DFT results

According to r2SCAN, Ca$_{4}$OSe$_{3}$ (P2$_{1}$) (no spin) has an enthalpy of formation of -2.33 eV atom⁻¹.